At the r2SCAN+U level, LiMnFeO3 (#8) shows a max. atomic moment of 3.86 Bohr magnetons, a saturation magnetisation μ_0M_s of 0.00 T and an energy of the lowest non-ferromagnetic order relative to the ferromagnetic state of -246.7 meV per magnetic atom. According to DFT-r2SCAN, Mn2AlSn3Si3 (#65) has a max. atomic moment of 0.41 Bohr magnetons, a saturation magnetisation μ_0M_s of 0.02 T and a magnitude of the spin polarization at the Fermi level of 37 %. At the r2SCAN+rVV10 level, Mo2SiO7 (P4/mbm) shows a max. atomic moment of 0.51 Bohr magnetons, a saturation magnetisation μ_0M_s of 0.20 T, a magnitude of the spin polarization at the Fermi level of 97 % and an energy of the lowest non-ferromagnetic order relative to the ferromagnetic state of 5 meV per magnetic atom. According to DFT-r2SCAN, Mo2FeB2 (#127) has a max. atomic moment of 2.55 Bohr magnetons, a saturation magnetisation μ_0M_s of 0.00 T, a magnitude of the spin polarization at the Fermi level of 0.00 % and an energy of the lowest non-ferromagnetic order relative to the ferromagnetic state of -88 meV per magnetic atom. According to r2SCAN+U, Cu8Cr4Ge7O24 (#164) has a max. atomic moment of 2.38 Bohr magnetons, a saturation magnetisation μ_0M_s of 0.00 T and an energy of the lowest non-ferromagnetic order relative to the ferromagnetic state of -50 meV per magnetic atom. At the DFT-r2SCAN level, Mn9Rh9C2 (#84) shows a max. atomic moment of 4.06 Bohr magnetons, a saturation magnetisation μ_0M_s of 1.74 T, a magnitude of the spin polarization at the Fermi level of 86 % and an energy of the lowest non-ferromagnetic order relative to the ferromagnetic state of 35.5 meV per magnetic atom. According to r2SCAN+rVV10, Al2TiTe5 (#11) (remark: the magnetic order is undecided) has a max. atomic moment of 0.23 Bohr magnetons, a saturation magnetisation μ_0M_s of 0.01 T, a magnitude of the spin polarization at the Fermi level of 49 % and an energy of the lowest non-ferromagnetic order relative to the ferromagnetic state of 0.0 meV per magnetic atom. At the DFT-r2SCAN level, marcasite-type NiSe2 (Pnnm) shows a max. atomic moment of 1.18 Bohr magnetons, a saturation magnetisation μ_0M_s of 0.00 T and an energy of the lowest non-ferromagnetic order relative to the ferromagnetic state of -142 meV per magnetic atom. According to DFT-r2SCAN, YCoZn4 (P-6m2) has a max. atomic moment of 1.53 Bohr magnetons, a saturation magnetisation μ_0M_s of 0.00 T, a magnitude of the spin polarization at the Fermi level of 0.00 % and an energy of the lowest non-ferromagnetic order relative to the ferromagnetic state of -24 meV per magnetic atom. According to DFT-r2SCAN, SrV2H7 (C2/c) has a max. atomic moment of 1.39 Bohr magnetons. At the DFT-r2SCAN level, Tl2O(O2) (#12) shows a max. atomic moment of 0.56 Bohr magnetons, a saturation magnetisation μ_0M_s of 0.00 T and an energy of the lowest non-ferromagnetic order relative to the ferromagnetic state of -2.8 meV per magnetic atom. At the DFT-r2SCAN level, Mo3N4 (#57) shows a max. atomic moment of 0.77 Bohr magnetons, a saturation magnetisation μ_0M_s of 0.00 T, a magnitude of the spin polarization at the Fermi level of 0.00 % and an energy of the lowest non-ferromagnetic order relative to the ferromagnetic state of -57 meV per magnetic atom. At the r2SCAN+rVV10 level, Mn3CoP3 (#12) shows a max. atomic moment of 3.66 Bohr magnetons, a saturation magnetisation μ_0M_s of 0.04 T, a magnitude of the spin polarization at the Fermi level of 9 % and an energy of the lowest non-ferromagnetic order relative to the ferromagnetic state of -70 meV per magnetic atom. According to DFT-r2SCAN, V2Al (I4/mmm) (remark: the magnetic order is undecided) has a max. atomic moment of 0.68 Bohr magnetons, a saturation magnetisation μ_0M_s of 0.00 T, a magnitude of the spin polarization at the Fermi level of 0.00 % and an energy of the lowest non-ferromagnetic order relative to the ferromagnetic state of -2.4 meV per magnetic atom. According to r2SCAN+rVV10, Li26MgBi9 (#193) (remark: the magnetic order is undecided) has a max. atomic moment of 0.04 Bohr magnetons, a saturation magnetisation μ_0M_s of 0.01 T and a magnitude of the spin polarization at the Fermi level of 64 %. According to DFT-r2SCAN, La3Mn2C3 (#139) has a max. atomic moment of 2.68 Bohr magnetons, a saturation magnetisation μ_0M_s of 0.00 T, a magnitude of the spin polarization at the Fermi level of 0.00 % and an energy of the lowest non-ferromagnetic order relative to the ferromagnetic state of -13 meV per magnetic atom. According to r2SCAN+rVV10, CrSeBr (#216) has a max. atomic moment of 2.96 Bohr magnetons, a saturation magnetisation μ_0M_s of 0.00 T and an energy of the lowest non-ferromagnetic order relative to the ferromagnetic state of -3 meV per magnetic atom. According to r2SCAN+U, Cu3HgMnSbO6 (#5) (remark: the magnetic order is undecided) has a max. atomic moment of 4.20 Bohr magnetons, a saturation magnetisation μ_0M_s of 0.00 T, a magnitude of the spin polarization at the Fermi level of 0.00 % and an energy of the lowest non-ferromagnetic order relative to the ferromagnetic state of -2 meV per magnetic atom. According to DFT-r2SCAN, V2CoGeSb (#187) has a max. atomic moment of 1.82 Bohr magnetons, a saturation magnetisation μ_0M_s of 0.00 T and a magnitude of the spin polarization at the Fermi level of 0.00 %. At the DFT-r2SCAN level, MnFeGe2 (#44) shows a max. atomic moment of 2.41 Bohr magnetons, a saturation magnetisation μ_0M_s of 0.00 T, a magnitude of the spin polarization at the Fermi level of 0.00 % and an energy of the lowest non-ferromagnetic order relative to the ferromagnetic state of -22 meV per magnetic atom. According to DFT-r2SCAN, YCoRu (#74) has a max. atomic moment of 1.67 Bohr magnetons, a saturation magnetisation μ_0M_s of 0.00 T, a magnitude of the spin polarization at the Fermi level of 0.00 % and an energy of the lowest non-ferromagnetic order relative to the ferromagnetic state of -19 meV per magnetic atom. According to r2SCAN+rVV10, CuNi4Se5 (#11) (remark: the magnetic order is undecided) has a max. atomic moment of 1.09 Bohr magnetons, a saturation magnetisation μ_0M_s of 0.01 T and a magnitude of the spin polarization at the Fermi level of 14 %. At the DFT-PBEsol level, MoCrInC (P-6m2) (remark: the magnetic order is undecided) shows a max. atomic moment of 0.93 Bohr magnetons, a saturation magnetisation μ_0M_s of 0.00 T, a magnitude of the spin polarization at the Fermi level of 0.00 % and an energy of the lowest non-ferromagnetic order relative to the ferromagnetic state of -2 meV per magnetic atom. At the DFT-r2SCAN level, SrCoSb2S5 (#63) shows a max. atomic moment of 2.27 Bohr magnetons, a saturation magnetisation μ_0M_s of 0.00 T and an energy of the lowest non-ferromagnetic order relative to the ferromagnetic state of -54.5 meV per magnetic atom. According to DFT-r2SCAN, LaYFe2Si4 (Amm2) has a max. atomic moment of 2.13 Bohr magnetons, a saturation magnetisation μ_0M_s of 0.00 T, a magnitude of the spin polarization at the Fermi level of 0.00 % and an energy of the lowest non-ferromagnetic order relative to the ferromagnetic state of -19.2 meV per magnetic atom. At the DFT-r2SCAN level, HfFeSi2 (Immm) (remark: the magnetic order is undecided) shows a max. atomic moment of 1.82 Bohr magnetons, a saturation magnetisation μ_0M_s of 0.00 T, a magnitude of the spin polarization at the Fermi level of 0.00 % and an energy of the lowest non-ferromagnetic order relative to the ferromagnetic state of -9 meV per magnetic atom. At the r2SCAN+U+rVV10 level, Tl3FeI5 (P21/m) (remark: the magnetic order is undecided) shows a max. atomic moment of 3.56 Bohr magnetons, a saturation magnetisation μ_0M_s of 0.05 T and an energy of the lowest non-ferromagnetic order relative to the ferromagnetic state of -9 meV per magnetic atom. At the DFT-r2SCAN level, Pd3C2 (#162) (remark: the magnetic order is undecided) shows a max. atomic moment of 0.50 Bohr magnetons, a saturation magnetisation μ_0M_s of 0.23 T, a magnitude of the spin polarization at the Fermi level of 80 % and an energy of the lowest non-ferromagnetic order relative to the ferromagnetic state of 0.0 meV per magnetic atom. At the r2SCAN+U+rVV10 level, CoThCl6 (#13) (remark: the magnetic order is undecided) shows a max. atomic moment of 2.68 Bohr magnetons, a saturation magnetisation μ_0M_s of 0.00 T and an energy of the lowest non-ferromagnetic order relative to the ferromagnetic state of 0.0 meV per magnetic atom. At the r2SCAN+U+rVV10 level, FePdSbO5 (P2/m) shows a max. atomic moment of 4.02 Bohr magnetons, a saturation magnetisation μ_0M_s of 0.00 T, a magnitude of the spin polarization at the Fermi level of 0.00 % and an energy of the lowest non-ferromagnetic order relative to the ferromagnetic state of -30 meV per magnetic atom. At the DFT-r2SCAN level, Ca2Ge2O6(O2) (#2) shows a max. atomic moment of 0.55 Bohr magnetons and a saturation magnetisation μ_0M_s of 0.00 T. At the r2SCAN+U level, Ba2Co2O5 (Pnma) shows a max. atomic moment of 2.80 Bohr magnetons, a saturation magnetisation μ_0M_s of 0.00 T and an energy of the lowest non-ferromagnetic order relative to the ferromagnetic state of -202 meV per magnetic atom.